At the WC level, Rb₂LiCrH₆ (space group P3̄m1, no. 164) shows a formation enthalpy of -0.22 eV/atom.
At the DFT-PBEsol level, PtCd₂Ag₂ (space group Cm, no. 8) shows a formation enthalpy of -0.14 eV/atom.
At the DFT-r2SCAN level, Sc4AsS4 (space group C2/m) shows a formation enthalpy of -2.11 eV/atom.
At the DFT-PBEsol level, Ga3BP4 (space group I-42m) (I-42m order) shows a formation enthalpy of -0.31 eV/atom.
At the r2SCAN+rVV10 level, Hf₃Pt (space group Cmcm, no. 63) (remark: doubtful: it includes the strain energy of another functional's geometry) shows a formation enthalpy of -0.58 eV/atom.
According to DFT-PBEsol, Ni₂Cu₃ (space group P3̄m1, no. 164) has a formation enthalpy of 0.30 eV/atom.
According to DFT-HSE06, GdNiBi₂ (space group P4/nmm, no. 129) (remark: doubtful: it includes the strain energy of another functional's geometry) has a formation enthalpy of -0.57 eV/atom.
According to DFT-PBEsol, YNbO₄ (space group I4₁/amd, no. 141) has a formation enthalpy of -3.18 eV/atom.
According to r2SCAN+rVV10, Hf₃PtS₆Se₂ (space group C2/m, no. 12) has a formation enthalpy of -1.41 eV/atom.
According to DFT-HSE06, Mg₅Y (space group P4/mmm, no. 123) (remark: doubtful: it includes the strain energy of another functional's geometry) has a formation enthalpy of -0.05 eV/atom.
At the DFT-r2SCAN level, KLaSSe (space group R3m, no. 160) shows a formation enthalpy of -2.16 eV/atom.
At the MS-B86bl level, Sr2Co3Ag4 (space group Fmmm) (remark: not the ground state; doubtful: it includes the strain energy of another functional's geometry) shows a formation enthalpy of 0.10 eV/atom.
At the SevenNet-0 (machine-learned potential) level, Rb2PdPtO4 (space group Amm2) shows a formation enthalpy of -0.96 eV/atom.
According to DFT-HSE06, VMo₅ (space group Cmmm, no. 65) has a formation enthalpy of -0.09 eV/atom.
At the MS-B86bl level, MoPt₃ (space group I4/mmm, no. 139) (remark: doubtful: it includes the strain energy of another functional's geometry) shows a formation enthalpy of -0.31 eV/atom.
At the DFT (LDA) level, Zn4S3Se (space group Amm2) (remark: doubtful: it includes the strain energy of another functional's geometry) shows a formation enthalpy of -0.55 eV/atom.